Computed values

GGA-PBEsol gives a neutral Zn vacancy in Cd2ZnS2Te (Cm) (36-atom cell) a theoretical widest gap near the Fermi level of 0.778 eV and a theoretical gap between filled and empty levels of 0.000 eV.